Simulation summary

Task: estimate the r²SCAN result for zabuyelite (lithium carbonate) (#15).
Answer: oxidation potential vs. Li metal 4.02 V, reductive stability limit versus lithium metal 1.42 V, specific capacity for lithium removal in the first oxidation step 725 mAh/g and Li capacity of the first reduction step 1451 mAh/g